First-principles data

According to r2SCAN+rVV10//rev-vdW-DF2, the surface reaction SiH₂_ads → SiH_ads + H_ads on single-crystal Ir(100) (remark: the same calculation in rev-vdW-DF2 missed its lab check; no saddle was found on the path) has an activation energy along the proposed path, from the adsorbed reactant of 0.00 eV.
According to DFT-HSE06, oxygen-vacancy–hydrogen complex near the interface of an amorphous HfO₂ film on amorphous Al₂O₃ (0.9 Å into the a-Al₂O₃ from interface 1) (remark: one site in one model) has a net spin magnetic moment in charge state -1 of 0.00 μ_B, a d(H–Al), shortest bond of the H atom, q = -1 of 1.796 Å and a q_IAO(H), charge state -1 of -0.27 e.